First-principles data

Compound, System, Theory, Remark, Result
gas-phase protolysis Ni(tmeda)Cl2 + (CH3)2NNH2 → Ni(CH3N(CH3)NH)(tmeda)Cl + HCl, tmeda: tetramethylethylenediamine, collision-limit rate theory on ωB97M-V//ωB97X-D3(BJ), "this method missed its lab check on rates; no saddle was found, and the real rate may be far lower; a ground state's spin is unsure", "log10 per-collision reaction probability (upper bound, 100 °C, high-pressure limit) -19.7; log10 per-collision reaction probability (upper bound, 200 °C, high-pressure limit) -15.9; log10 per-collision reaction probability (upper bound, 300 °C, high-pressure limit) -13.4; log10 per-collision reaction probability (upper bound, 400 °C, high-pressure limit) -11.7"
the gas-phase protolysis TiH3I + H2 → TiH4 + HI, -, collision-limit rate theory on ωB97M-V//ωB97X-D3(BJ), "this method missed its lab check on rates; no saddle was found, and the real rate may be far lower", "log10 per-collision reaction probability (upper bound, 100 °C, high-pressure limit) -24.7; log10 per-collision reaction probability (upper bound, 200 °C, high-pressure limit) -19.6; log10 per-collision reaction probability (upper bound, 300 °C, high-pressure limit) -16.3; log10 per-collision reaction probability (upper bound, 400 °C, high-pressure limit) -13.9"
the gas-phase oxidative addition CoCp(CO) + HBr → CoHCpBr(CO), -, collision-limit rate theory on ωB97M-V//ωB97X-D3(BJ), "this method missed its lab check on rates; no saddle was found, and the real rate may be far lower; a species has a lower, rearranged form; needs a change of spin, so may be far slower; another path, which needs no crossing of spins, may set the rate; may be far slower at low pressure", "log10 of an upper bound on the reaction probability per collision (400 °C, singlet path, high-pressure limit) -0.1"
ligand-exchange pathway from NbH3F2 + AlH3 to NbH4F + AlH2F in the gas phase, -, collision-limit rate theory on ωB97M-V//ωB97X-D3(BJ), "not checked against measurements; no saddle was found, and the real rate may be far lower; the pair may be trapped as a complex", "log10 per-collision reaction probability (upper bound, 100 °C, high-pressure limit) -4.6; log10 per-collision reaction probability (upper bound, 200 °C, high-pressure limit) -3.3; log10 per-collision reaction probability (upper bound, 300 °C, high-pressure limit) -2.5; log10 per-collision reaction probability (upper bound, 400 °C, high-pressure limit) -2.0"
gas-phase ligand exchange via proton transfer RhCl3 + CH3CH(CH3)OH → Rh(CH3CH(CH3)O)Cl2 + HCl, -, collision-limit rate theory on ωB97M-V//ωB97X-D3(BJ), "this method missed its lab check on rates; no saddle was found, and the real rate may be far lower; a ground state's spin is unsure", "log10 per-collision reaction probability (upper bound, 100 °C, high-pressure limit) -3.0; log10 per-collision reaction probability (upper bound, 200 °C, high-pressure limit) -2.8; log10 per-collision reaction probability (upper bound, 300 °C, high-pressure limit) -2.6; log10 per-collision reaction probability (upper bound, 400 °C, high-pressure limit) -2.5"